- Zn₂TaMg (Fm3̄m): DFT-HSE06 density of states within about 0.2 eV of the Fermi level 0.727 states/eV per atom, mean Fermi velocity 3.900 10⁵ m/s, shear modulus (Hill average) 25.40 GPa, Young's modulus (Hill average) 70.41 GPa, elastic constant C11 108.9 GPa, elastic constant C12 99.77 GPa
- CdAuNiSr (R3m), biaxial ε∥ = +3%, (112̄0) plane: r2SCAN+SOC density of states within about 0.2 eV of the Fermi level 0.448 states/eV per atom, mean Fermi velocity 5.302 10⁵ m/s
- KAgAlF6 (C2): SOGGA density of states within about 0.2 eV of the Fermi level 0.759 states/eV per atom
- Pt₂Te (P6₃/mmc), +4.5% uniaxial strain parallel to [11̄00]: WC density of states within about 0.2 eV of the Fermi level 0.507 states/eV per atom
- L12 Pd₃Pt: HISS density of states within about 0.2 eV of the Fermi level 1.087 states/eV per atom, mean Fermi velocity 3.633 10⁵ m/s
- Al₂Ni (P6̄2m), fixed IrAl₂ cell: DFT (LDA) density of states within about 0.2 eV of the Fermi level 0.383 states/eV per atom
- PdTaS₂ (R3̄m), fixed VPdS₂ cell: DFT-PBEsol density of states within about 0.2 eV of the Fermi level 0.264 states/eV per atom, mean Fermi velocity 5.957 10⁵ m/s, Drude plasma energy (mean over directions) 4.199 eV, Drude plasma energy (in the basal plane) 4.788 eV, Drude plasma energy (along c) 2.657 eV, resistivity times mean free path, ρλ (mean over directions) 18.81 10⁻¹⁶ Ω m²
- Fe₄TiSc (F4̄3m): AM05 (remark: doubtful) density of states within about 0.2 eV of the Fermi level 0.895 states/eV per atom, spin polarisation near the Fermi level 11.69 %, largest spin moment on one atom 1.650 μB
- SnTi₂ (I4/mmm), fixed Hf₂Sn cell: DFT (LDA) density of states within about 0.2 eV of the Fermi level 1.262 states/eV per atom, mean Fermi velocity 1.770 10⁵ m/s
- ordered YTe₀.₅Se₀.₅ (R3m), -0.75% uniaxial strain parallel to [112̄0]: r2SCAN+SOC density of states within about 0.2 eV of the Fermi level 0.181 states/eV per atom
- Al₄Ba₂Si₃Ge (P4̄m2): revTPSS density of states within about 0.2 eV of the Fermi level 0.351 states/eV per atom
- InZnZr₂ (I4/mmm): DFT-PBEsol density of states within about 0.2 eV of the Fermi level 0.750 states/eV per atom, mean Fermi velocity 4.286 10⁵ m/s, shear modulus (Hill average) 44.46 GPa, Young's modulus (Hill average) 117.2 GPa, elastic constant C11 151.9 GPa, elastic constant C12 76.90 GPa